First-principles data

When Cu6TaVTe8 in P-4m2 is calculated with r²SCAN, the hole mass (harmonic mean over directions) is 0.429 m_e. When unstrained Si (phase not stated) is measured, the hole mass is 0.16 m_e (smallest effective mass). When Si in C2/m (+1.2% biaxial strain in the (010) plane) is calculated with rSCAN, the hole mass (harmonic mean over directions) is 0.242 m_e. When double perovskite strontium yttrium tantalate (8 GPa) is calculated with PBEsol (remark: doubtful), the hole mass (harmonic mean over directions) is 3.531 m_e. We ran LDA on Mg2CdZnS4 in P3m1 ((0001) plane strained biaxially by +2.4%) and found that its hole mass (harmonic mean over directions) is 0.676 m_e. When ScAl2CNO in R-3m is calculated with PBEsol (remark: doubtful: the gap is so narrow that the bands may be inverted), the hole mass (harmonic mean over directions) is 0.419 m_e. When C6H3Cl3 in C2/c is calculated with LDA (VWN), the hole mass (harmonic mean over directions) is 2.069 m_e. We ran MS2 on CaRhO6Br in P312 and found that its hole mass (harmonic mean over directions) is 1.819 m_e. When C7H7IN2O in P-1 is calculated with vdW-DF3-opt2 (remark: doubtful), the hole mass (harmonic mean over directions) is 2.779 m_e. We ran PBEsol on Ge4SeTe3 in Cm (shear strain of +1.8% between the [010] and [001] directions) (remark: doubtful: the gap is so narrow that the bands may be inverted) and found that its hole mass (harmonic mean over directions) is 0.117 m_e. We ran TASK on germanium tetrachloride in I-42m (6 GPa) (remark: doubtful) and found that its hole mass (harmonic mean over directions) is 3.227 m_e. When SnPt2Se6 in C2/m (-1% uniaxial strain along [010]) is calculated with r²SCAN+D3(BJ), the hole mass (harmonic mean over directions) is 0.489 m_e, the energy relative to the unstrained cell is 0.939 meV/atom and the uniaxial stress, positive in tension is -1.284 GPa. When ZrSn4S4Se6 in P3m1 is calculated with rSCAN, the hole mass (harmonic mean over directions) is 0.592 m_e. We ran r²SCAN on PbHg2S3 in P3m1 (at the lattice parameters of PbCd2S3) (remark: doubtful) and found that its hole mass (harmonic mean over directions) is 0.709 m_e. We ran LDA on NaAuSe in Cmcm (remark: doubtful: it relaxed to a cell whose proportions differ from the given one's by over 8%) and found that its hole mass (harmonic mean over directions) is 0.527 m_e. When Ruddlesden–Popper Li2SrNb2O7 in I4/mmm is calculated with r²SCAN, the hole mass (harmonic mean over directions) is 1.632 m_e. We ran r²SCAN on KInBr3 in R3 and found that its hole mass (harmonic mean over directions) is 1.109 m_e.